Relaxed structures from a DFT study of these cases:
- In on Si's site with added H near the interface of SiO2 on Si(001) (model 3)
- In on Si's site near the interface of SiO2 on Si(001) (model 3)

They can include metastable forms and reference structures, such as a clean host or a free molecule. Learned potentials proposed many of the starting structures, and made any amorphous part.

A periodic cell (H7InO69Si132, charge -2), relaxed in r2SCAN:
209
Lattice="10.8886 0 0 0 10.8886 0 0.5359 0.1607 30.0152" pbc="T T T"
O 2.814 8.197 0.128
O 8.326 2.706 0.226
Si 1.66 7.113 0.618
Si 3.931 9.315 0.633
Si 1.295 1.301 0.734
Si 4.394 4.118 0.654
Si 7.253 1.575 0.784
Si 9.437 3.771 0.839
Si 7.457 7.389 0.781
Si 9.136 9.106 0.756
Si 2.813 5.419 1.852
Si 5.574 8.218 1.942
Si 2.836 0.036 1.965
Si 8.336 5.523 1.957
Si 0.087 8.217 1.965
Si 5.678 2.778 2.053
Si 8.295 10.847 2.096
Si 0.04 2.616 2.182
Si 4.231 1.389 3.324
Si 1.489 4.085 3.323
Si 4.22 6.769 3.261
Si 1.458 9.57 3.341
Si 6.989 4.174 3.385
Si 9.72 6.794 3.373
Si 6.839 9.569 3.412
Si 9.623 1.265 3.523
Si 2.85 8.155 4.612
Si 2.859 2.736 4.673
Si 8.281 2.746 4.727
Si 0.162 5.431 4.72
Si 5.561 5.471 4.697
Si 8.283 8.167 4.661
Si 5.526 0.044 4.751
Si 0.144 10.842 4.798
Si 4.216 4.093 6.048
Si 1.524 6.816 6.044
Si 4.166 9.514 6.041
Si 1.505 1.371 6.068
Si 6.913 1.403 6.085
Si 9.667 4.072 6.069
Si 6.937 6.82 6.054
Si 9.629 9.487 6.09
Si 5.557 2.747 7.42
Si 11.008 2.709 7.405
Si 8.301 5.441 7.393
Si 2.871 5.454 7.396
Si 11.016 8.137 7.403
Si 5.554 8.171 7.381
Si 2.832 10.875 7.405
Si 8.286 10.904 7.395
Si 4.191 1.366 8.743
Si 1.487 4.081 8.722
Si 6.913 9.536 8.729
Si 9.648 1.355 8.785
Si 6.945 4.091 8.773
Si 4.219 6.813 8.781
Si 9.668 6.78 8.766
Si 1.471 9.513 8.773
Si 8.28 8.166 10.042
Si 2.814 2.713 10.067
Si 8.299 2.732 10.132
Si 11.047 5.414 10.091
Si 5.593 5.45 10.122
Si 2.842 8.17 10.128
Si 5.534 10.885 10.062
Si 11.001 10.866 10.131
Si 6.899 1.322 11.422
Si 4.159 4.085 11.41
Si 1.504 1.344 11.471
Si 9.706 4.084 11.477
Si 1.512 6.757 11.484
Si 6.962 6.839 11.459
Si 9.612 9.484 11.451
Si 4.183 9.578 11.478
Si 5.338 2.532 12.677
Si 11.061 2.706 12.818
Si 8.412 5.545 12.751
Si 10.979 8.1 12.776
Si 5.58 8.222 12.771
Si 8.217 10.834 12.763
Si 2.914 5.433 12.86
Si 2.819 10.889 12.898
H 6.131 3.511 13.502
Si 9.622 1.283 14.024
Si 1.412 9.426 14.105
Si 1.572 4.038 14.203
Si 4.254 6.925 14.173
Si 6.891 9.523 14.217
Si 4.165 1.352 14.325
Si 9.691 6.81 14.26
In 7.276 4.453 14.709
Si 10.874 10.741 15.362
Si 11.09 5.379 15.548
Si 2.784 8.166 15.495
Si 8.278 8.191 15.592
Si 5.596 10.909 15.636
Si 8.54 2.524 15.654
Si 3.111 2.977 15.692
Si 5.636 5.994 15.82
O 1.054 0.877 16.075
Si 10.225 3.626 16.837
Si 3.999 9.637 16.838
Si 4.183 4.661 16.893
Si 1.757 6.539 16.874
Si 9.392 9.741 16.89
Si 7.286 1.099 16.962
Si 0.931 1.997 17.232
O 2.476 2.511 17.202
Si 6.925 7.273 17.312
O 2.892 5.514 17.475
O 8.282 10.794 17.516
H 3.091 10.573 17.56
O 6.75 1.989 18.237
O 4.981 3.989 18.155
H 9.798 4.01 18.199
O 1.066 7.203 18.2
O 9.998 8.986 18.224
Si 5.379 8.636 18.396
O 0.412 1.206 18.561
Si 6.304 3.411 18.864
O 7.535 4.483 18.873
Si 10.613 7.671 18.943
O 9.554 6.432 18.958
Si 7.967 6.048 19.114
O 5.915 9.94 19.263
O 4.773 7.6 19.547
Si 10.954 1.241 20.129
O 5.868 3.14 20.392
O 11.029 8.124 20.448
O 9.356 1.19 20.479
O 0.68 2.611 20.702
O 7.717 6.324 20.719
O 4.63 0.836 20.842
Si 5.632 10.464 20.762
O 0.707 10.775 20.766
O 3.269 3.035 21.006
Si 4.723 2.4 21.246
Si 4.578 7.715 21.151
O 1.586 4.999 21.421
Si 10.921 9.435 21.386
O 7.037 10.955 21.373
O 3.053 7.299 21.507
Si 8.605 0.282 21.607
Si 1.792 3.38 21.574
O 4.942 9.241 21.588
O 9.34 9.727 21.631
O 5.529 6.716 21.989
Si 7.024 6.136 22.171
Si 2.346 6.101 22.332
O 7 4.582 22.652
O 5.2 2.583 22.786
O 0.766 9.169 22.793
O 8.768 0.992 23.045
O 1.557 2.853 23.081
O 3.489 5.268 23.121
O 7.742 6.987 23.352
O 1.361 6.713 23.451
Si 6.216 3.534 23.616
H 2.003 3.276 23.823
Si 0.676 8.077 23.974
O 10.039 7.744 24.299
O 7.217 2.576 24.445
Si 8.104 1.22 24.496
O 5.358 4.4 24.683
Si 3.928 5.141 24.664
Si 8.588 7.225 24.714
O 7.197 10.81 24.902
O 2.754 4.222 25.312
O 4.039 6.599 25.334
O 1.387 8.647 25.287
O 9.331 1.442 25.522
O 8.709 5.818 25.52
O 7.955 8.379 25.667
O 5.441 8.842 25.723
Si 6.886 9.574 25.922
H 2.849 10.618 25.88
O 0.761 2.705 26.155
Si 4.549 7.676 26.437
Si 2.157 9.46 26.456
Si 2.039 3.58 26.62
Si 10.162 2.243 26.651
O 9.351 3.614 26.974
Si 8.969 5.194 27
O 3.257 8.417 27.071
O 3.125 2.623 27.326
O 5.291 4.158 27.419
O 6.934 10.207 27.413
O 5.41 6.837 27.529
O 1.633 4.798 27.583
O 1.093 9.979 27.553
O 5.37 1.448 27.738
O 10.191 6.032 27.682
O 7.602 5.362 27.831
O 10.356 1.198 27.873
Si 4.571 2.824 28.024
Si 6.02 5.446 28.117
Si 6.151 0.236 28.505
Si 0.578 5.533 28.57
Si 11.023 10.779 28.593
O 9.917 9.754 29.182
O 1.377 6.731 29.291
O 5.099 10.181 29.29
H 7.695 7.311 29.362
O 7.213 0.939 29.482
O 4.41 3.123 29.6
O 10.902 4.437 29.597
O 5.756 5.359 29.711
H 2.343 2.406 29.752
O 0.97 0.358 29.88

A periodic cell (H7InO69Si132), relaxed in r2SCAN:
209
Lattice="10.8886 0 0 0 10.8886 0 0.5359 0.1607 30.0152" pbc="T T T"
O 2.805 8.189 0.134
O 8.314 2.702 0.229
Si 4.384 4.109 0.629
Si 1.648 7.101 0.592
Si 3.926 9.311 0.608
Si 1.276 1.286 0.709
Si 7.44 7.377 0.748
Si 9.127 9.097 0.727
Si 7.241 1.563 0.759
Si 9.428 3.773 0.815
Si 2.804 5.41 1.839
Si 8.315 5.518 1.944
Si 5.567 8.205 1.928
Si 2.825 0.031 1.95
Si 5.664 2.768 2.04
Si 0.079 8.206 1.951
Si 8.288 10.841 2.081
Si 10.925 2.621 2.165
Si 4.211 6.759 3.249
Si 4.218 1.379 3.313
Si 1.477 4.085 3.314
Si 1.447 9.565 3.326
Si 6.975 4.161 3.374
Si 9.704 6.786 3.359
Si 6.83 9.561 3.395
Si 9.62 1.263 3.502
Si 2.838 8.148 4.618
Si 2.844 2.728 4.677
Si 8.277 2.735 4.736
Si 0.147 5.429 4.725
Si 5.55 5.458 4.702
Si 8.268 8.159 4.674
Si 5.518 0.034 4.751
Si 0.135 10.84 4.797
Si 4.159 9.508 6.048
Si 1.489 1.366 6.077
Si 6.901 1.391 6.089
Si 4.202 4.082 6.054
Si 9.66 4.07 6.081
Si 1.507 6.81 6.05
Si 6.919 6.81 6.063
Si 9.62 9.488 6.092
Si 5.546 2.736 7.442
Si 11.003 2.705 7.441
Si 2.853 5.443 7.418
Si 8.283 5.434 7.42
Si 11.004 8.135 7.424
Si 5.543 8.166 7.412
Si 2.822 10.872 7.429
Si 8.271 10.896 7.423
Si 9.632 1.349 8.813
Si 4.183 1.357 8.773
Si 1.485 4.072 8.765
Si 6.923 4.083 8.799
Si 4.207 6.795 8.802
Si 9.654 6.778 8.788
Si 1.457 9.509 8.793
Si 6.896 9.538 8.763
Si 2.829 2.715 10.132
Si 11.027 5.41 10.134
Si 8.264 8.162 10.091
Si 5.532 10.893 10.123
Si 8.265 2.717 10.175
Si 5.575 5.439 10.17
Si 2.825 8.153 10.155
Si 10.991 10.86 10.166
Si 1.491 1.336 11.502
Si 6.848 1.359 11.508
Si 4.196 4.054 11.502
Si 9.66 4.09 11.505
Si 1.487 6.76 11.522
Si 6.954 6.822 11.5
Si 4.18 9.542 11.501
Si 9.6 9.484 11.492
Si 11.007 2.685 12.832
Si 8.344 5.497 12.842
Si 10.946 8.084 12.839
Si 5.571 8.197 12.826
Si 8.194 10.841 12.81
Si 5.474 2.684 12.895
Si 2.906 5.434 12.897
Si 2.8 10.845 12.91
Si 9.591 1.284 14.092
Si 1.489 4.057 14.186
Si 4.243 6.906 14.244
Si 1.397 9.415 14.152
Si 4.208 1.275 14.274
Si 9.646 6.778 14.302
Si 6.887 9.511 14.261
In 6.921 4.13 14.435
Si 10.898 10.776 15.409
Si 2.778 8.167 15.543
Si 2.896 2.74 15.562
Si 11.047 5.37 15.601
Si 8.302 8.211 15.637
Si 8.485 2.581 15.672
Si 5.598 10.893 15.689
H 4.042 3.794 15.847
Si 5.742 5.958 15.797
O 1.075 0.983 16.057
Si 10.164 3.636 16.899
Si 1.722 6.544 16.893
Si 3.992 9.632 16.885
Si 9.428 9.76 16.946
Si 7.304 1.106 16.99
Si 4.285 4.854 17.078
O 2.462 2.599 17.168
Si 0.909 2.044 17.288
Si 6.951 7.27 17.337
O 2.848 5.463 17.467
O 8.305 10.807 17.547
H 3.081 10.575 17.596
O 4.954 3.951 18.217
O 1.071 7.187 18.238
O 6.74 1.981 18.263
H 9.762 4.029 18.262
O 10.02 8.984 18.265
Si 5.38 8.617 18.421
O 0.46 1.177 18.579
Si 6.314 3.388 18.923
O 7.51 4.488 18.888
O 9.56 6.428 18.981
Si 10.621 7.664 18.994
Si 7.974 6.044 19.15
O 5.922 9.918 19.274
O 4.772 7.564 19.548
Si 10.978 1.214 20.155
O 5.876 3.117 20.438
O 9.376 1.159 20.478
O 11.043 8.108 20.492
O 0.696 2.597 20.698
O 7.724 6.314 20.745
Si 5.645 10.439 20.783
O 0.734 10.753 20.79
O 4.645 0.81 20.867
O 3.279 3.01 21.023
Si 4.573 7.686 21.16
Si 4.724 2.37 21.29
O 1.592 4.98 21.419
Si 10.945 9.424 21.432
O 7.058 10.923 21.375
O 3.045 7.28 21.504
Si 8.621 0.269 21.622
Si 1.799 3.363 21.587
O 4.954 9.207 21.591
O 9.366 9.721 21.673
O 5.516 6.671 21.981
Si 7.014 6.113 22.192
Si 2.345 6.082 22.337
O 7.003 4.558 22.665
O 5.201 2.558 22.825
O 0.795 9.156 22.834
O 8.765 1.011 23.044
O 1.552 2.833 23.089
O 3.494 5.248 23.119
O 7.703 6.981 23.372
O 1.369 6.688 23.464
Si 6.22 3.52 23.643
H 2.001 3.248 23.833
Si 0.671 8.042 23.995
O 10.025 7.705 24.267
Si 8.105 1.212 24.5
O 7.219 2.568 24.48
O 5.362 4.401 24.698
Si 3.928 5.132 24.663
Si 8.579 7.208 24.715
O 7.204 10.793 24.89
O 2.756 4.206 25.309
O 4.025 6.591 25.335
O 1.343 8.585 25.341
O 9.331 1.416 25.532
O 8.694 5.798 25.519
O 7.97 8.367 25.678
O 5.45 8.825 25.706
H 2.811 10.59 25.832
Si 6.893 9.558 25.907
O 0.755 2.694 26.15
Si 4.55 7.67 26.425
Si 2.148 9.439 26.453
Si 10.16 2.23 26.647
Si 2.034 3.567 26.608
O 9.348 3.599 26.983
Si 8.957 5.176 26.993
O 3.271 8.423 27.074
O 3.111 2.608 27.329
O 5.278 4.149 27.421
O 6.931 10.193 27.402
O 5.409 6.831 27.524
O 1.631 4.786 27.577
O 1.116 9.976 27.578
O 5.366 1.442 27.731
O 10.176 6.022 27.678
O 7.597 5.344 27.842
O 10.362 1.196 27.885
Si 4.559 2.813 28.012
Si 6.013 5.439 28.102
Si 6.147 0.225 28.479
Si 0.571 5.525 28.545
Si 11.017 10.768 28.585
O 9.902 9.735 29.163
O 1.364 6.728 29.276
H 7.685 7.307 29.33
O 5.095 10.175 29.279
O 7.207 0.92 29.471
O 4.398 3.105 29.598
O 10.905 4.439 29.595
H 2.321 2.367 29.705
O 5.744 5.356 29.704
O 0.921 0.328 29.915

A periodic cell (H7InO69Si132), relaxed in r2SCAN:
209
Lattice="10.8886 0 0 0 10.8886 0 0.5359 0.1607 30.0152" pbc="T T T"
O 2.815 8.179 0.126
O 8.32 2.694 0.227
Si 4.403 4.107 0.629
Si 1.656 7.096 0.59
Si 3.937 9.301 0.596
Si 1.285 1.281 0.704
Si 7.452 7.369 0.744
Si 9.139 9.092 0.726
Si 7.25 1.555 0.762
Si 9.432 3.764 0.816
Si 2.814 5.403 1.833
Si 2.835 0.021 1.939
Si 8.321 5.51 1.943
Si 5.576 8.195 1.921
Si 5.676 2.761 2.041
Si 0.09 8.202 1.952
Si 8.3 10.834 2.084
Si 0.041 2.609 2.161
Si 4.22 6.748 3.246
Si 4.227 1.365 3.301
Si 1.486 4.074 3.304
Si 1.46 9.56 3.325
Si 6.985 4.153 3.377
Si 9.713 6.777 3.352
Si 6.839 9.549 3.388
Si 9.632 1.255 3.506
Si 2.848 8.139 4.615
Si 2.85 2.71 4.661
Si 8.286 2.727 4.738
Si 0.155 5.418 4.715
Si 5.554 5.444 4.703
Si 8.275 8.147 4.668
Si 5.525 10.91 4.741
Si 0.15 10.833 4.801
Si 4.202 4.053 6.043
Si 1.513 6.798 6.041
Si 4.172 9.497 6.043
Si 1.507 1.362 6.082
Si 6.906 1.377 6.079
Si 9.67 4.066 6.079
Si 6.927 6.798 6.058
Si 9.629 9.476 6.083
Si 5.548 2.712 7.436
Si 11.014 2.706 7.439
Si 2.851 5.415 7.398
Si 8.29 5.427 7.42
Si 11.007 8.121 7.416
Si 5.553 8.152 7.408
Si 2.841 10.86 7.43
Si 8.275 10.88 7.41
Si 4.21 1.327 8.791
Si 9.636 1.34 8.788
Si 1.478 4.081 8.78
Si 6.922 4.067 8.782
Si 4.213 6.755 8.767
Si 9.652 6.78 8.793
Si 1.465 9.495 8.776
Si 6.913 9.52 8.761
Si 2.84 2.709 10.111
Si 8.265 2.7 10.148
Si 2.823 8.096 10.105
Si 8.27 8.161 10.115
Si 10.986 10.847 10.136
Si 5.588 5.43 10.154
Si 11.007 5.426 10.161
Si 5.567 10.849 10.151
Si 1.486 1.326 11.45
Si 6.908 1.332 11.522
Si 4.208 4.048 11.473
Si 9.603 4.099 11.496
Si 1.471 6.795 11.545
Si 6.957 6.805 11.512
Si 4.209 9.41 11.452
Si 9.617 9.497 11.511
Si 2.801 10.738 12.745
Si 5.515 2.679 12.842
Si 10.987 2.7 12.759
Si 2.907 5.443 12.852
Si 8.304 5.488 12.896
Si 5.57 8.114 12.889
Si 10.949 8.149 12.911
Si 8.266 10.843 12.89
Si 4.236 1.128 14.019
Si 1.456 4.079 14.085
Si 9.687 1.351 14.167
Si 1.449 9.509 14.214
Si 4.217 6.792 14.309
Si 9.639 6.798 14.326
Si 6.903 9.483 14.276
In 6.823 4.141 14.492
Si 2.673 2.385 15.126
Si 2.812 8.183 15.537
Si 11.087 0.092 15.554
Si 11.1 5.407 15.585
Si 5.574 10.908 15.619
Si 8.515 2.67 15.669
Si 8.245 8.165 15.715
H 3.681 3.069 16.037
Si 5.292 5.528 15.996
O 1.492 1.47 16.138
Si 7.228 1.219 16.907
Si 10.155 3.753 16.924
Si 1.683 6.67 16.933
Si 4.006 9.66 16.88
Si 9.372 9.859 17.023
Si 6.73 7.077 17.293
Si 1.073 2.44 17.531
Si 3.637 4.408 17.508
H 3.058 10.611 17.534
O 8.224 10.925 17.491
O 2.724 5.736 17.788
O 2.453 3.22 17.884
O 6.552 2.08 18.128
O 0.843 7.461 18.069
H 9.714 4.219 18.249
Si 5.329 8.579 18.431
O 9.823 9.164 18.433
O 0.555 1.291 18.565
O 4.805 4.069 18.585
O 7.458 4.463 18.949
O 9.429 6.531 18.935
Si 6.226 3.402 19.001
Si 10.467 7.778 18.998
Si 7.868 6.046 19.151
O 5.925 9.86 19.286
O 4.69 7.568 19.572
Si 11.034 1.206 20.145
O 9.428 1.149 20.452
O 5.984 2.944 20.519
O 10.989 8.095 20.497
O 0.773 10.714 20.728
O 0.749 2.558 20.757
O 7.694 6.316 20.759
Si 5.68 10.379 20.802
O 4.651 0.725 20.948
O 3.344 2.962 21.081
Si 4.559 7.656 21.188
O 7.104 10.893 21.334
Si 4.773 2.286 21.362
O 1.638 4.942 21.424
Si 10.972 9.418 21.434
Si 8.652 0.292 21.613
Si 1.862 3.331 21.629
O 3.028 7.286 21.562
O 5.025 9.147 21.639
O 9.418 9.762 21.738
O 5.481 6.598 21.978
Si 6.992 6.087 22.204
Si 2.343 6.058 22.362
O 7.01 4.532 22.68
O 0.851 9.13 22.817
O 5.228 2.506 22.901
O 8.739 1.079 23.015
O 1.603 2.821 23.135
O 3.491 5.232 23.149
O 7.665 6.972 23.383
O 1.333 6.642 23.472
Si 6.239 3.508 23.682
H 2.056 3.238 23.876
Si 0.667 8.022 23.981
O 10.004 7.728 24.214
Si 8.124 1.223 24.499
O 7.245 2.584 24.543
O 5.383 4.412 24.718
Si 3.944 5.132 24.686
Si 8.575 7.21 24.7
O 7.234 10.791 24.878
O 2.784 4.201 25.342
O 4.036 6.599 25.339
O 1.324 8.546 25.342
O 9.372 1.401 25.511
O 8.721 5.802 25.505
O 7.978 8.362 25.678
O 5.462 8.836 25.711
H 2.783 10.571 25.784
Si 6.911 9.562 25.9
O 0.772 2.692 26.162
Si 4.56 7.68 26.427
Si 2.136 9.425 26.432
Si 10.173 2.225 26.64
Si 2.05 3.559 26.63
O 9.352 3.591 26.965
Si 8.967 5.171 26.977
O 3.274 8.433 27.064
O 3.12 2.592 27.351
O 5.276 4.151 27.425
O 6.953 10.2 27.394
O 5.414 6.837 27.529
O 1.647 4.779 27.598
O 1.111 9.973 27.559
O 5.385 1.441 27.732
O 10.185 6.01 27.674
O 7.602 5.342 27.819
O 10.36 1.194 27.883
Si 4.573 2.807 28.019
Si 6.021 5.44 28.097
Si 6.162 0.22 28.475
Si 0.576 5.52 28.549
Si 11.023 10.765 28.575
O 9.912 9.733 29.163
O 1.361 6.728 29.28
H 7.704 7.297 29.324
O 5.109 10.162 29.267
O 7.216 0.905 29.48
O 4.42 3.095 29.605
O 10.907 4.434 29.598
H 2.334 2.377 29.715
O 5.764 5.352 29.702
O 0.943 0.326 29.896

A periodic cell (H7InO69Si132, charge +1, net moment 1 μB), relaxed in r2SCAN:
209
Lattice="10.8886 0 0 0 10.8886 0 0.5359 0.1607 30.0152" pbc="T T T"
O 2.807 8.188 0.14
O 8.321 2.698 0.235
Si 4.385 4.106 0.616
Si 1.648 7.099 0.581
Si 3.93 9.31 0.599
Si 1.275 1.278 0.695
Si 7.244 1.559 0.748
Si 7.44 7.369 0.738
Si 9.126 9.093 0.713
Si 9.436 3.771 0.807
Si 2.808 5.409 1.839
Si 2.826 0.03 1.948
Si 8.315 5.515 1.943
Si 0.077 8.205 1.949
Si 5.571 8.2 1.925
Si 5.665 2.764 2.037
Si 8.292 10.836 2.08
Si 0.048 2.619 2.161
Si 4.213 6.758 3.241
Si 4.221 1.376 3.306
Si 1.481 4.085 3.31
Si 1.449 9.563 3.317
Si 6.976 4.158 3.365
Si 9.706 6.784 3.353
Si 6.833 9.557 3.389
Si 9.625 1.264 3.49
Si 2.841 8.147 4.621
Si 2.848 2.726 4.679
Si 8.279 2.734 4.738
Si 0.15 5.428 4.725
Si 5.553 5.459 4.702
Si 8.271 8.157 4.678
Si 5.521 0.031 4.75
Si 0.137 10.837 4.797
Si 4.206 4.08 6.049
Si 1.51 6.807 6.047
Si 4.163 9.506 6.044
Si 1.492 1.363 6.072
Si 6.904 1.387 6.084
Si 9.664 4.068 6.078
Si 6.922 6.806 6.061
Si 9.624 9.487 6.089
Si 5.55 2.735 7.446
Si 11.006 2.703 7.446
Si 2.857 5.441 7.423
Si 8.287 5.431 7.426
Si 11.01 8.134 7.429
Si 5.545 8.163 7.417
Si 2.826 10.869 7.434
Si 8.274 10.894 7.428
Si 9.636 1.347 8.813
Si 4.186 1.356 8.772
Si 1.49 4.069 8.766
Si 6.927 4.081 8.799
Si 4.21 6.793 8.802
Si 9.658 6.777 8.787
Si 1.462 9.508 8.794
Si 6.899 9.535 8.763
Si 2.835 2.714 10.141
Si 11.031 5.409 10.14
Si 8.267 8.16 10.098
Si 5.536 10.889 10.13
Si 8.268 2.715 10.184
Si 5.579 5.437 10.179
Si 2.83 8.15 10.166
Si 10.995 10.858 10.174
Si 1.496 1.335 11.505
Si 6.851 1.358 11.511
Si 4.202 4.054 11.507
Si 9.662 4.09 11.508
Si 1.492 6.757 11.527
Si 6.957 6.82 11.504
Si 4.184 9.54 11.506
Si 9.604 9.482 11.496
Si 11.013 2.686 12.841
Si 10.95 8.082 12.849
Si 5.576 8.196 12.839
Si 8.197 10.837 12.819
Si 5.479 2.679 12.907
Si 2.909 5.43 12.907
Si 8.349 5.497 12.855
Si 2.805 10.845 12.92
Si 9.59 1.29 14.09
Si 1.491 4.057 14.197
Si 4.246 6.9 14.247
Si 1.403 9.416 14.155
Si 4.212 1.272 14.286
Si 9.65 6.78 14.313
Si 6.891 9.51 14.273
In 6.922 4.131 14.441
Si 10.899 10.779 15.422
Si 2.899 2.74 15.573
Si 11.05 5.369 15.613
Si 2.782 8.165 15.557
Si 8.306 8.21 15.649
Si 8.492 2.574 15.689
Si 5.598 10.889 15.7
Si 5.742 5.96 15.817
H 4.043 3.795 15.856
O 1.075 0.992 16.053
Si 10.167 3.638 16.912
Si 1.723 6.543 16.909
Si 3.993 9.632 16.897
Si 7.301 1.102 17.006
Si 9.431 9.759 16.961
Si 4.284 4.849 17.097
O 2.463 2.598 17.176
Si 0.911 2.04 17.299
Si 6.956 7.271 17.35
O 2.847 5.459 17.476
H 3.075 10.578 17.595
O 8.305 10.804 17.554
O 4.956 3.945 18.228
O 1.073 7.189 18.248
O 6.74 1.981 18.271
H 9.765 4.03 18.275
O 10.026 8.982 18.273
Si 5.381 8.62 18.436
O 0.456 1.165 18.578
Si 6.318 3.387 18.939
O 7.514 4.487 18.886
O 9.563 6.427 18.982
Si 10.624 7.664 19.009
Si 7.98 6.04 19.162
O 5.921 9.925 19.278
O 4.78 7.561 19.555
Si 10.982 1.212 20.16
O 9.381 1.161 20.482
O 5.885 3.119 20.452
O 11.043 8.108 20.504
O 0.707 2.6 20.682
O 7.726 6.31 20.75
Si 5.648 10.443 20.791
O 0.74 10.752 20.794
O 4.648 0.815 20.873
O 3.286 3.017 21.023
Si 4.576 7.687 21.171
Si 4.727 2.373 21.302
O 1.595 4.983 21.417
Si 10.949 9.427 21.444
O 7.063 10.925 21.376
O 3.048 7.281 21.505
Si 8.624 0.273 21.629
Si 1.803 3.366 21.583
O 4.957 9.209 21.594
O 9.37 9.725 21.681
O 5.522 6.675 21.989
Si 7.018 6.112 22.202
Si 2.348 6.082 22.339
O 7.007 4.558 22.673
O 5.201 2.562 22.836
O 0.798 9.159 22.844
O 8.765 1.019 23.048
O 1.549 2.829 23.08
O 3.498 5.248 23.118
O 7.716 6.983 23.373
O 1.373 6.687 23.467
Si 6.222 3.523 23.653
H 2.001 3.237 23.827
Si 0.679 8.041 24.003
O 10.036 7.702 24.285
Si 8.104 1.212 24.504
O 7.22 2.57 24.491
O 5.366 4.407 24.705
Si 3.928 5.132 24.663
Si 8.585 7.207 24.719
O 7.203 10.792 24.888
O 2.76 4.199 25.306
O 4.017 6.588 25.342
O 1.356 8.584 25.346
O 9.327 1.409 25.541
O 8.69 5.795 25.522
O 7.972 8.364 25.682
O 5.451 8.822 25.702
H 2.816 10.597 25.841
Si 6.894 9.554 25.9
O 0.755 2.689 26.146
Si 4.552 7.67 26.424
Si 2.158 9.441 26.456
Si 10.161 2.228 26.646
Si 2.033 3.563 26.6
O 9.354 3.597 26.991
Si 8.956 5.172 26.992
O 3.281 8.429 27.084
O 3.106 2.605 27.332
O 5.275 4.148 27.424
O 6.931 10.188 27.399
O 5.414 6.832 27.524
O 1.631 4.784 27.571
O 1.125 9.973 27.588
O 5.366 1.442 27.732
O 10.172 6.022 27.683
O 7.599 5.335 27.849
O 10.368 1.198 27.891
Si 4.556 2.811 28.007
Si 6.014 5.438 28.096
Si 6.149 0.224 28.468
Si 0.573 5.524 28.534
Si 11.018 10.765 28.579
O 9.899 9.731 29.156
O 1.367 6.726 29.271
H 7.683 7.297 29.321
O 5.099 10.177 29.28
O 7.21 0.915 29.468
O 4.393 3.1 29.598
O 10.914 4.442 29.598
H 2.318 2.35 29.683
O 5.744 5.356 29.704
O 0.908 0.316 29.928
